DFT results

Experiment gives unstrained Sc2O3 (Ia-3) a density of 3.88 g/cm³. According to DFT-HSE06, Sc2O3 [Pbca, No. 61] (+3.6% biaxial strain in the (100) plane) has a unit-cell edge length a of 5.182 Å, a unit cell dimension b of 5.751 Å, a c-axis length of 16.02 Å, a volumetric mass density of 3.837 g/cm3, an average nearest-neighbour interatomic distance of 2.058 Å and a minimum first-shell coordination distance d_min of O of 2.049 Å.
Experimentally, unstrained SnO (P4/nmm) has a refractive index of 2.78 (at 589 nm). At the DFT-HSE06 level, SnO [Pca21] (+1.5% uniaxial strain along [100]) shows a strong-absorption edge at α = 10 × 10⁴ cm⁻¹ of 3.346 eV, an optical reflectance for 589 nm light of 20.54 %, a 589 nm refractive index of 2.658, a k (589 nm) of 0.000, a 193 nm refractive index of 1.559 and a k (193 nm) of 1.345.
According to DFT-PBEsol, YbAu3B2 [P6/mmm, No. 191] (on the lattice of YbRh3B2) (remark: doubtful: two programs disagree under PBEsol) has a density of states within about 0.2 eV of the Fermi energy of 0.375 states/eV per atom.
At the DFT-HSE06 level, Te2SeSO8 [Cm, No. 8] (-2.4% uniaxial strain along [100]) shows a calculated E_g of 4.18 eV.
According to DFT-PBEsol, Cs2CoSeSF [Cm] (remark: doubtful: it relaxed to a cell whose proportions differ from the given one's by over 8%) has a harmonic mean of the directional hole effective masses of 2.620 mₑ, a polycrystalline shear modulus in the Voigt-Reuss-Hill approximation of 27.67 GPa, a Young's modulus E in the Hill approximation of 70.54 GPa, a C11 of 95.46 GPa and a C12 of 31.31 GPa.
At the vdW-DF-C09 level, PtTe [R-3m] (+0.75% shear strain between [11-20] and [1-100]) shows a density of states within about 0.2 eV of the Fermi energy of 0.464 states/eV per atom and an average Fermi velocity of 8.036 10⁵ m/s.
According to MACE-MPA-0 (machine-learned potential), LaZnPO [R-3m, No. 166] has a mean atomic volume of 18.6 Å³ per atom.
According to DFT-PBEsol, NiLiAs [F-43m, No. 216] has a volumetric mass density of 5.638 g/cm3, an average nearest-neighbour interatomic distance of 2.378 Å, a unit-cell edge length a of 5.491 Å and an average nearest-neighbor distance at the 4-coordinate Li site of 2.378 Å.
According to LAK, Ni3GeSi2 [Pmm2, No. 25] (+4.5% shear strain between [001] and [100]) has a density of states within about 0.4 eV of the Fermi energy of 0.280 states/eV per atom.
At the PET-MAD-S 1.6 (machine-learned potential) level, ZnAl2SnN4 [I-42m, No. 121] (remark: without LO-TO splitting) shows a top zone-centre optical mode of 694 cm^-1.
According to DFT-PBEsol, ordered BaS0.25Se0.75 [Cmmm, No. 65] (remark: doubtful) has an average electron effective mass of 0.40 mₑ.
According to r2SCAN+D3(BJ), C10F8N2 [P21/c, No. 14] has a first-shell ⟨d⟩ at the F site of 1.333 Å.
According to PET-OMat-S (machine-learned potential), B2NAs [Cm, No. 8] has a mean atomic volume of 10.3 Å³ per atom.
According to r2SCAN+D4, C4H9PO4S [Pc, No. 7] has an E_form of -0.50 eV atom⁻¹.
At the HISS level, 1T-Gd2CCl2 [P-3m1] shows an average electron effective mass of 0.40 mₑ.
According to DFT-PBEsol, CrPt5 [P4/mmm, No. 123] (+1% biaxial strain in the (001) plane) has a density of states within about 0.2 eV of the Fermi energy of 1.281 states/eV per atom, a spin polarisation in the vicinity of the Fermi level of 5.71 %, a K_MCA (> 0 for an easy axis) of 0.145 MJ/m³, an orbital magnetic moment of the most magnetic element of 0.014 Bohr magnetons, an E_strain of 3.411 meV per atom and an average in-plane stress (σ_xx + σ_yy)/2 (tensile > 0) of 3.736 GPa.
According to M05-2X, C6H6N2O2S [P-1] has a calculated direct gap E_g,dir of 6.499 eV.
At the DFT-HSE06 level, VWMoPd [P4mm] (P4mm order with 29% unlike pairs) (remark: doubtful: it includes the strain energy of another functional's geometry) shows a relative energy vs. I4mm ordering of -26.90 meV per atom.
At the MACE-MPA-0 (machine-learned potential) level, Cu4ZnCdSi2S4Se4 [P1, No. 1] (+1% uniaxial strain along [010]) shows a mean atomic volume of 20.9 Å³ per atom.
According to DFT-HSE06, Cd2OSe [P4/nmm, No. 129] has a unit-cell edge length a of 4.286 Å, a c-axis length of 8.269 Å, a volumetric mass density of 6.993 g/cm3 and an average nearest-neighbour interatomic distance of 2.336 Å.
When TiC (Fm-3m) is measured, the shear modulus is 186 GPa (single crystal, 298 K, carbon-deficient, C/Ti 0.91), the Poisson's ratio is 0.187 and the longitudinal speed of sound is 10.03 km/s (298 K). When TiC (fcc, Fm-3m) is measured, the Young's modulus is 470 GPa. According to DFT-r2SCAN, zinc-blende TiC [F-43m] has a polycrystalline shear modulus in the Voigt-Reuss-Hill approximation of 46.65 GPa, a Young's modulus E in the Hill approximation of 128.4 GPa, a relative energy (rocksalt phase = 0) of 671.1 meV per atom, a ν_H of 0.376 and a longitudinal sound velocity v_l (polycrystalline) of 7.884 km/s.
At the PBEsol+D3(BJ) level, C6N6O3 [P21, No. 4] (at 6 GPa) shows a calculated direct gap E_g,dir of 2.719 eV.
According to DFT (LDA), CaCrS2 [P4/nmm, No. 129] has a total magnetic moment per atom of 0.78 Bohr magnetons per atom.
According to PBEsol+D3, La2SnBr2 [R-3m] (+2% biaxial strain in the (0001) plane) has a calculated E_g of 0.16 eV.